Calculated properties

[r2SCAN meta-GGA] Rb₂CaMgSb₂ (P-4m2, #115), under uniaxial strain of +0.5% in the [001] direction (remark: doubtful): hole mass (harmonic mean over directions) = 0.884 m_e
[HSE06 hybrid DFT] BaAu2HfS4 (I222), on the lattice of BaAu2HfSe4: calculated smallest direct gap = 2.813 eV
[DFT-LDA] Ti₃W₃C₄ (P3m1, #156): density of states within about 0.2 eV of the Fermi level = 0.726 states/eV per atom
[PBE+U] SrCo₂Mn₂O₈ (R-3, #148): net magnetic moment = 0.0 μB per atom
[HSE06 hybrid DFT] Sn₃Ge (I-42d, #122), in the Sn₃Pb lattice: density of states within about 0.2 eV of the Fermi level = 0.486 states/eV per atom
[vdW-DF2] CoNi₂ (C2/m, #12), under uniaxial strain of -2% in the [010] direction: density of states within about 0.2 eV of the Fermi level = 1.054 states/eV per atom, spin polarisation near the Fermi level = -70.89 %, largest spin moment on one atom = 1.589 μB
[optB88-vdW] MnPt3Ni12 (P4/mmm): density of states within about 0.4 eV of the Fermi level = 1.457 states/eV per atom, spin polarisation near the Fermi level = -36.29 %, largest spin moment on one atom = 3.271 μB
[HSE06 hybrid DFT] CsHgGaF6 (P312): mean electron effective mass = 0.75 electron masses